Computed values

ReO2I2 [I4/mmm, #139] | anisotropic Eliashberg theory in PBEsol | anisotropic Eliashberg T_c 4.6 K
thallium hydroxide [Cmc2_1, #36] | r²SCAN | electron effective mass 0.43 m0
Cs2LiAlCl6 [Fm-3m, #225] | r2SCAN+rVV10 | density 3.41 g/cm3 | energy above the lowest-energy combination of other phases 29 meV/atom | crystal binding energy relative to isolated atoms 3.65 eV per atom
NaBe2As2 [I4/mmm, #139] | PBEsol | density 3.73 g/cm3 | density of states at the Fermi level 0.16 per eV per atom